{"formula": "aqueous-phase Si–N bond cleavage by H2O, aided by ethylenediamine, in the SiN_x model cluster SiF3-NHSiH3", "case": "3 additional explicit H₂O, etchant at 1 mol L⁻¹, associative reaction path", "xc": "LC-ωPBE-D3(BJ)/SMD//B3LYP-D4", "remark": "this method missed its lab check", "Gibbs energy of the reactant complex relative to the separated reactants (25 °C) [kJ/mol]": 22.5, "Gibbs energy of the first intermediate relative to the separated reactants (adduct, 25 °C) [kJ/mol]": -6.9, "Gibbs energy of the second transition state relative to the separated reactants (2 H transfers, 25 °C) [kJ/mol]": -10.4, "Gibbs energy of the second intermediate relative to the separated reactants (adduct, 25 °C) [kJ/mol]": -61.0, "Gibbs energy of the third transition state relative to the separated reactants (H transfer, 25 °C) [kJ/mol]": -14.0, "Gibbs energy of the third intermediate relative to the separated reactants (adduct, 25 °C) [kJ/mol]": -25.5}
{"formula": "amorphous mixed oxide of indium, gallium and zinc in the atomic proportions 5:1:6", "case": "H atom (neighbours Zn at 1.72 Å (which has 3 O), Zn at 1.79 Å (3 O); nearest O at 2.58 and 2.65 Å) with the most spin in its sphere at interstitial H (charge 0; as H on metal; nearest metals Zn at 1.7 Å, Zn at 1.8 Å, Ga at 2.9 Å, In at 3.0 Å and Zn at 3.1 Å)", "xc": "LAK on r2SCAN geometries", "remark": "a learned potential made the glass; the structure isn't a minimum in HSE06; this form is never the stable one in HSE06", "net s spin on the atom (in its PAW sphere) [electrons]": 0.115}
{"formula": "free pair of neutral helium and hafnium atoms", "case": "most stable electronic state found, E = 0 for the dissociated atoms", "xc": "scalar-relativistic Hartree-Fock", "remark": "not checked against measurements; lacks spin-orbit coupling, which matters here", "interaction energy (1.2 Å apart) [eV]": 10.17, "interaction energy (1.3 Å apart) [eV]": 6.721, "interaction energy (1.4 Å apart) [eV]": 4.482, "interaction energy (1.5 Å apart) [eV]": 3.047, "interaction energy (1.6 Å apart) [eV]": 2.139, "interaction energy (1.8 Å apart) [eV]": 1.212}
{"formula": "reaction Ru(cymene)(chd)* → Ru(cyclo[CH2CHCHCHCHCH])(cymene)* + H* on Ru(0001) precovered with 0.6 cymene per nm²", "case": "1.59 nm² cell, chd: 1,3-cyclohexadiene, cymene: p-cymene", "xc": "RPBE//rev-vdW-DF2", "remark": "any barrier to entering the layer is left out; the top lies below the separated reactants or products", "energy of the transition state relative to the gas-phase reactant [eV]": 1.54}
{"formula": "the reaction Rh(CH2CHCH2)(CO)2* → Rh(CH2CCH2)(CO)2* + H* on Si-terminated MnP-type RhSi(011) (axes b < a < c)", "xc": "RPBE//rev-vdW-DF2", "remark": "the barrier may be too low, as DFT didn't follow the whole path", "activation barrier from the adsorbed reactant [eV]": 1.72, "energy of the transition state relative to the gas-phase reactant [eV]": 0.68}
{"formula": "rhombohedral gallium sesquioxide", "sg": "#167", "case": "slip by 1/3[20-2-1] on the (01-12) plane, interlayer distance across the slip plane: 1.43 Å", "xc": "DFT-r2SCAN", "slip vector length [Å]": 7.295}
{"formula": "amorphous mixed oxide of indium, gallium and zinc in the atomic proportions 4:2:3", "case": "Zn atom (bonded to 5 O at 1.99 to 2.17 Å), quenched structure 2, no defects", "xc": "LAK on r2SCAN geometries", "remark": "such values missed their lab check; a learned potential made the glass", "quadrupole coupling C_Q of ⁶⁷Zn [MHz]": 17.3}
{"formula": "the gas-phase dissociative electron attachment e⁻ + Cu(NH2) → Cu + NH2⁻", "xc": "CCSD(T)//ωB97X-D3(BJ)", "remark": "not checked against measurements", "thermochemical threshold energy at 0 K [eV]": 1.93}
{"formula": "surface reaction BI3_ads → BI2_ads + I_ads on Mo(110) with 23.2 × 10¹⁴ cm⁻² of preadsorbed B", "case": "slab area 1.12 × 10⁻¹⁴ cm² per cell", "xc": "rev-vdW-DF2", "remark": "this method missed its lab check on clean surfaces' barriers; an adsorbed state may be short-lived", "activation barrier from the adsorbed reactant [eV]": 0.06}
{"formula": "HfO2-on-SiO2 dielectric stack on the (001) surface of silicon", "case": "Si atom (bonded to 3 Si at 2.35 to 2.42 Å; 0.0 Å from the defect's centre; 0.4 Å into the Si from the Si/SiO2 interface at the channel's lower face) at a Si dangling bond (backed by three Si) (charge -1; 0.4 Å into the Si from the Si/SiO2 interface at the channel's lower face) in a stack", "xc": "r2SCAN ΔSCF on HSE06 geometries", "remark": "atoms' shifts narrowly missed their lab check; one small model of the interface; the frozen core made Si's shifts 12% too large in test molecules", "core-level Si 2p binding-energy shift (relative to the mean line inside the Si without the defect) [eV]": -1.38}
{"formula": "first transition state in the aqueous cleavage of the Ge-Si bond of Ge(SiH3)(OH)2-SiH3 (a cluster model of SiGe) by two HF", "case": "3 further explicit waters, etchant at 1 mol/L, its parts already together, direct path with no adduct; at this point: Ge-F forms and Ge-Si breaks", "xc": "ωB97M-V/SMD//B3LYP-D4", "Ge-Si Wiberg bond order (bond to the leaving group)": 0.08, "intrinsic atomic orbital charge on the central Ge [e]": 1.34, "intrinsic atomic orbital charge on the leaving Si [e]": -0.26, "Ge-F Wiberg bond order (forming bond)": 0.58}
{"formula": "4H-carborundum", "case": "defect pair of an interstitial O atom and a C-on-Si antisite, 4H polytype, charge 0, C1 symmetry, local vibrational mode: the highest of 6, an asymmetric C-O-Si stretch", "xc": "DFT-r2SCAN", "harmonic wavenumber [cm-1]": 1228, "harmonic wavenumber (¹⁸O in place of ¹⁶O at the defect's O) [cm-1]": 1188, "harmonic wavenumber (¹³C in place of ¹²C at a C 1.41 Å from the defect's O) [cm-1]": 1213}
{"formula": "(10-10) surface of fluorinated wurtzite-type ZnO, 11.9 F atoms/nm²", "case": "reaction Zn(hfac)* + F* → Zn vacancy + ZnF(hfac)(g) at a top Zn atom (originally bonded to 4 F and 1 O), periodic surface cell, 1.34 nm² in area", "xc": "HSE06-D3(BJ)//r2SCAN+rVV10", "remark": "not checked against measurements; the surface is metastable, as it has a lower form", "desorption energy of the etch product [eV]": 2.19}
{"formula": "gas-phase dissociation NbCl4(SMe) → NbCl3(SMe) + Cl", "xc": "B2GP-PLYP-D3(BJ)//ωB97X-D3(BJ)", "remark": "not checked against measurements", "bond dissociation energy at 0 K [eV]": 3.06}
{"formula": "OH adsorbed on GaN(0001) with NH2 on 3/4 of the top Ga atoms and NH3 on the remaining 1/4", "case": "0.95 intact molecules per nm²", "xc": "r2SCAN+rVV10", "remark": "not checked against measurements; the slab has an unscreened polarization field; at best metastable, as a reacted form is lower in r2SCAN+rVV10", "adsorption energy (negative if bound) [eV]": -0.62}
{"formula": "amorphous mixed oxide of indium, gallium and zinc in the atomic proportions 2:1:2", "case": "O atom (bonded to 2 In and 2 Ga; 3.24 Å from the defect) at an O vacancy (charge +2; the missing O was bonded to 2 In, 1 Ga and 1 Zn; nearest metals Zn at 1.9 Å, Ga at 2.0 Å, In at 2.4 Å, In at 2.6 Å and Ga at 3.3 Å)", "xc": "DFT-r2SCAN", "remark": "not checked against measurements; a learned potential made the glass; without the cell's charged background, about 0.2 eV higher per unit of positive charge; with the core hole its sign may differ", "initial-state O 1s binding-energy shift (relative to its element's mean in the defect-free film) [eV]": 0.12, "initial-state O 1s binding-energy shift (relative to the same atom without the defect) [eV]": 0.61}
{"formula": "free pair of neutral iodine and gold atoms", "case": "most stable electronic state found, E = 0 for the dissociated atoms", "xc": "scalar-relativistic ωB97M-V", "remark": "not checked against measurements", "interaction energy (0.9 Å apart) [eV]": 551.5, "interaction energy (1 Å apart) [eV]": 349.3, "interaction energy (1.1 Å apart) [eV]": 221.6, "interaction energy (1.2 Å apart) [eV]": 141.0, "interaction energy (1.3 Å apart) [eV]": 89.98, "interaction energy (1.4 Å apart) [eV]": 57.39}
{"formula": "α-AlF3(01-12) at its fivefold site", "case": "reaction Al* + 3 F* + 3 SiCl4(g) → Al vacancy + AlCl3(g) + 3 SiFCl3(g) at a top Al atom (originally bonded to 5 F), 1.92 nm² cell", "xc": "HSE06-D3(BJ)//r2SCAN+rVV10", "remark": "r2SCAN+rVV10 missed its lab check on which materials etch", "overall reaction energy per atom removed [eV]": 4.39}
{"formula": "reaction Ir(CH2CHCH2)3(g) + 9/2 N2H4(g) → Ir(s) + 9 HCN(g) + 12 H2(g)", "xc": "RPBE//rev-vdW-DF2", "remark": "this method missed its lab check, putting depositions too far uphill", "electronic reaction energy [eV]": 7.99, "reaction free energy with each gas at 1 bar (200 °C) [eV]": -5.35, "reaction free energy with each gas at 1 bar (300 °C) [eV]": -7.48, "reaction free energy with each gas at 1 bar (400 °C) [eV]": -9.65}
{"formula": "free pair of neutral boron and osmium atoms", "case": "for the lowest-energy unrestricted determinant found", "xc": "scalar-relativistic r2SCAN", "expectation value of S² (0.5 Å apart)": 0.75, "expectation value of S² (0.6 Å apart)": 0.75, "expectation value of S² (0.7 Å apart)": 0.75, "expectation value of S² (0.8 Å apart)": 0.75, "expectation value of S² (0.9 Å apart)": 0.75, "expectation value of S² (1 Å apart)": 0.93}
{"formula": "dissociation of adsorbed AlH3Cl into AlH2Cl* and H* on Al-terminated RuAl(100)", "xc": "r2SCAN+rVV10//rev-vdW-DF2", "remark": "this method puts whole depositions too far uphill", "reaction energy (each species adsorbed separately) [eV]": 0.69}
{"formula": "diamond cubic Si", "sg": "Fd-3m", "case": "Pt on Si's site next to Sn on Si's site, net spin 0 μB at charge +2 and 1 μB at charge +1", "xc": "HISS", "remark": "this method missed its lab check", "transition level above valence band (+2/+1) [eV]": 0.09, "transition level below conduction band (+2/+1) [eV]": 1.33}
{"formula": "Fe", "sg": "Im-3m", "case": "in shear on (001) along [100], other stresses relaxed", "xc": "DFT-PBEsol", "distance between the Fe-Fe neighbours that the load stretches most (at 17.5% shear strain) [Å]": 2.583, "distance between the Fe-Fe neighbours that the load stretches most (at 18.4% shear strain) [Å]": 2.593, "distance between the Fe-Fe neighbours that the load stretches most (at 18.8% shear strain) [Å]": 2.598, "distance between the Fe-Fe neighbours that the load stretches most (at 19.2% shear strain) [Å]": 2.603}
{"formula": "glassy Hf2Si2O5N2", "case": "reaction Si-N + NH3 → Si-NH2 + H-N of one molecule with one Si-N bond, averaged over 3 representative bonds", "xc": "r2SCAN on r2SCAN+rVV10 geometries", "remark": "the same calculation in r2SCAN+rVV10 missed its lab check on reaction energies; a learned potential made the glass; the search is unsure in glasses with a metal; at some sites the attacked bond doesn't fully break", "reaction energy (from the free gas and the empty glass, negative if favourable) [eV]": 1.53}